PW91 predicts that AuGaOS (P3m1) (at the lattice parameters of AgGaOS) has a D(E) averaged from about 0.2 eV below to about 0.2 eV above E_F of 0.481 states/eV per atom.
MACE-MPA-0 (machine-learned potential) predicts that Pt2GeSi (Pmc21) has a lowest zone-center optical phonon frequency (negative if imaginary) of 16.62 cm⁻¹.
rSCAN predicts that Mn3CuAu2Sn2 (Amm2) has a D(E) averaged from about 0.2 eV below to about 0.2 eV above E_F of 0.539 states/eV per atom, a spin polarization near the Fermi level of -43.87 % and a maximum site-projected spin moment of 3.728 Bohr magnetons.
DFT-PBE gives CrPbP (P21/c) a calculated E_g sampled on the k-grid (possibly larger than the full-zone gap, set to 0 when less than 0.1 eV) of 0.00 eV.